DFT results

r2SCAN gives the gallium–magnesium complex (Ga_As–Mg_Ga) in zincblende gallium(III) arsenide (q = -1) (remark: such values missed their lab check; one k-point can split like atoms by about 0.3 eV) an As 3d ΔBE (initial state, defective minus perfect crystal, 3-atom average at 3.3 Å from the defect center) of -0.58 eV and an As 3d ΔBE (initial state, defective minus perfect crystal, 3-atom average at 4.9 Å from the defect center) of -0.18 eV. rev-vdW-DF2 gives the reaction Ti(N(CH3)2)2Cl2* + H* → Ti(N(CH3)2)Cl2* + HN(CH3)2* on Si/Ti-terminated C54-TiSi2(131) (axes a < b < c) (remark: this method missed its lab check) an activation energy relative to the separately adsorbed reactants of 1.25 eV. PBEsol on HSE06 geometries gives the fluorine–nitrogen complex (F_O–N_O) in hafnium zirconate (#7) (polar orthorhombic phase, Hf and Zr in alternate (001) planes, charge +1, spin 1/2, on the O site with 1 Hf and 2 Zr at a mean 2.11 Å and the O site with 2 Hf and 1 Zr at a mean 2.11 Å, about C1 symmetry, nucleus: O with 2 Hf at 2.04 to 2.17 Å and 1 Zr at 2.16 Å, 2.63 Å from the atom with the most spin) (remark: this charge is never the stable one) a ¹⁷O isotropic hyperfine coupling constant of -14.2 MHz, a ¹⁷O anisotropic HFCC A_aniso (A∥ = A_iso + 2A_aniso) of -10.5 MHz, a ¹⁷O quadrupole coupling constant of 1.50 MHz and a Voronoi atomic spin population ρ of 0.066 electrons. rev-vdW-DF2 gives the H penetration TS at Mo3Si(110) (Si-terminated) (H loading 10.3 atoms/nm² (7 per cell), one atom—the most weakly bound—between its preferred sites ≤ 2.15 Å and 2.15–4.3 Å deep, rest of the layer on the surface) a height h of H above the top atoms of the bare surface of -2.75 angstrom, a nearest H–Si separation of 1.68 angstrom, a nearest H–Mo separation of 1.74 angstrom, a distance d_H–H to the nearest neighbouring H of the overlayer of 4.13 angstrom and a H Bader charge of -0.59 e. r²SCAN molecular dynamics gives a recoiling Si atom in Si3N4 (β-Si3N4 structure, bonded to 4 N, 182-atom cell at 0 K, kicked along [-0.54 0.06 0.49 -1], 34° from pointing at a bonded neighbour, on a line that passes 0.3 Å from the Si atom 3.0 Å ahead) (remark: not checked against measurements; there may be one vacancy fewer) a threshold displacement energy for Frenkel pair formation (not necessarily involving the struck atom) of 93.0 eV. RPBE on r²SCAN geometries predicts that the recoil ejection of S from the surface of reconstructed m-HfO2(001) with S_O substitutions at 0.9 nm⁻², introduced after reconstruction of the bare surface (sulfur at the very top of the slab, attached through 3 S–Hf bonds, recoiling perpendicularly outward, 0 K, 1.06 nm² cell) (remark: not checked against measurements) has an energy to remove a neutral S atom to infinity without relaxation of 7.08 eV. rev-vdW-DF2//r²SCAN+rVV10 gives the reaction O-H* + O-Mg(EtCp)* → (O)2Mg* + EtCpH (later ligand exchange; following O-H* + Mg(EtCp)2 → O-Mg(EtCp)* + EtCpH; the grafted Mg is bonded to one O and two OH of the surface) on hydroxylated MgO(111), with 13.1 bridging OH per nm² (lateral cell size 0.91 nm²) (remark: not checked against measurements) a ΔE_rxn (to separated products) of 2.49 eV. r²SCAN+rVV10 predicts that perovskite-phase SrZrO3 with 1 indium and 1 tantalum co-substituted for zirconium in every 8 formula units (lowest-energy configuration found, relaxed to zero stress, space group P-1) (remark: not checked against measurements) has an average length of the bonds to strontium of 2.672 angstrom, a shortest bond distance involving strontium of 2.476 angstrom, a Sr-site ECoN of 7.9, a maximum displacement d_max of Sr from its ideal site of 0.22 angstrom, an average length of the bonds to zirconium of 2.094 angstrom and a shortest bond distance involving zirconium of 2.056 angstrom. optB88-vdW//rev-vdW-DF2 gives the reaction Cu(P(CH3)3)* → Cu* + P(CH3)3* on Al/Cu-terminated η2-CuAl(001) (axes b < c < a) (remark: this method puts whole depositions too far uphill) a reaction energy relative to isolated adsorbed species, without coadsorbate interactions of 0.28 eV. PBEsol gives interstitial chlorine diffusion in cubic yttrium(III) oxide (#206) (path: the lowest for long-range travel, charge +1) (remark: a rival form or path lies close; not checked against measurements) a lowest eigenvalue of the saddle-point elastic dipole tensor relative to the orientation-averaged ground state (positive for lattice expansion) of -5.8 eV, an intermediate principal value of the saddle-point elastic dipole tensor relative to the orientation-averaged ground state (positive = expansive) of -1.9 eV and a max. principal value of the migration dipole tensor, transition state minus orientational average of the ground state (> 0 for expansion) of 2.8 eV. r2SCAN predicts that carbon substituting for fluorine (C_F) in α-aluminum trifluoride (#167) has a QTAIM charge of the C atom with the defect in the +5 charge state of 2.63 e. r2SCAN predicts that an O atom (bonded to 3 Ga; 2.78 Å from the defect) at an O vacancy (charge +2; the missing O was bonded to 3 Ga; nearest metals Ga at 1.6 Å, Ga at 2.5 Å, Ga at 2.7 Å, Ga at 3.2 Å and Ga at 3.3 Å) in Ga2O3 (amorphous) (remark: not checked against measurements; a learned potential made the glass; without the cell's charged background, about 0.2 eV higher per unit of positive charge; with the core hole its sign may differ) has an O 1s binding energy shift in the initial-state approximation, relative to the O mean in the pristine film of 0.48 eV and a ΔE_B(O 1s, initial state) with respect to the same site in the defect-free cell of -0.13 eV.